Simulation summary

[PBEsol] Si: silicon with 2 B and 1 N added, and 2 Si removed, in charge state −1, structure 1554ee: E − E_start = -2.05 eV